Simulation summary

| formula | case | method | remark | result |
|---|---|---|---|---|
| isolated neutral O–F atom pair | lowest electronic state found, relative to the separate atoms | scalar-relativistic CCSD(T) | not checked against measurements; the basis may hold a barely bound electron too tightly | interaction energy (0.7 Å apart) 48.49 eV |
| isolated neutral Se–Zr atom pair | lowest electronic state found, relative to the separate atoms | scalar-relativistic r2SCAN | not checked against measurements; r2SCAN's free Zr atom has a configuration that isn't the lowest in CCSD(T) | interaction energy (1 Å apart) 169.0 eV; interaction energy (1.1 Å apart) 111.2 eV; interaction energy (1.2 Å apart) 73.23 eV; interaction energy (1.3 Å apart) 47.54 eV; interaction energy (1.4 Å apart) 30.75 eV; interaction energy (1.5 Å apart) 18.87 eV |